First-principles data

| Compound | Symmetry | Case | Method | ⁶⁹Ga quadrupole coupling constant [MHz] | Spin density integrated over the atom's Voronoi cell [electrons] |
|---|---|---|---|---|---|
| beta-Ga2O3 | C2/m | Zn on Ga's site next to interstitial Li, charge +1, spin 1/2, on the Ga site with 4 O at a mean 1.84 Å, about C1 symmetry, nucleus: Ga with 6 O at 1.92 to 2.08 Å, 2.01 Å from the atom with the most spin | PBEsol on HSE06 geometries | 11.3 | -0.004 |